DFT results

[rev-vdW-DF2 with HSE06 band edges] ceria (CeO2) in Fm-3m, interstitial Ti, with the pure elements as reservoirs (remark: a lower state may be missing; not checked against measurements): formation energy with Fermi level in mid gap = -2.72 eV, most stable charge with Fermi level in mid gap = 4 e
[DFT-HSE06] rutile TiO₂ in P4₂/mnm, chlorine interstitial (remark: the guest may have taken a host atom's site): distance from the Cl atom to its nearest neighbour, Ti (charge +1) = 2.31 Å, distance from the Cl atom to its nearest neighbour, Ti (charge -1) = 2.33 Å
[optB88-vdW//rev-vdW-DF2] Al(CH₃) on the (111) surface of platinum (remark: the same calculation in rev-vdW-DF2 missed its lab check): formation energy (against Al(s), CH4(g) and H2(g)) = -2.12 eV
[RPBE] single Cu adatom on the Co_0.75Ta_0.25 top layer of Co(0001) (remark: the same calculation in r2SCAN+rVV10 missed its lab check on metal adatoms; the added element's arrangement is assumed): adsorption energy from the free atom (negative if bound) = -2.971 eV